Calculated properties

compound; space group; system; functional; remark; result
(010) Ge2 Ni1 Pt1 surface; P2_1/m; 7.2 Å slab; GGA-PBE; -; near-Fermi-level density of states (DOS, window half-width ≈ 0.2 eV) 0.501 states/eV per atom
C5 Ge3 Pb1 Si4 Sn3; Pm; -; GGA-PBEsol; -; heat of formation 0.52 eV/atom
InAl4; I4/mmm; (110) surface, 6.3 Å film; GGA-PBE; -; "average nearest-neighbor distance 2.904 Å; extent of the slab's atomic coordinates along the surface normal 5.163 Å; shortest interatomic distance d_min 2.822 Å"
C6 Ge2 Si1 Sn3; Cm; -; GGA-PBE; -; ε_s 12.8
Se2 Ta1; P6_3/mmc; 2D sheet, thickness of 4 layers; optB88-vdW; -; near-Fermi-level density of states (DOS, window half-width ≈ 0.2 eV) 0.831 states/eV per atom
TiWO5; Pmn21; (100) surface, 7.6 Å film; GGA-PBE; -; ionization potential (IP) 6.92 eV
HfPtS2Se2; Pm; sheet, 1 layer; HSE06@PBE; -; calculated minimum direct energy gap 1.635 eV
ordered In0.5Ga0.5As; P3m1; neutral interstitial As, cell size N_atoms = 36; r²SCAN; doubtful: the moment doesn't fit the electron count, so bands are partly filled on this k-mesh; "total spin magnetic moment of the cell 0.751 μB; maximum spin magnetic moment on a single atom 0.134 μB"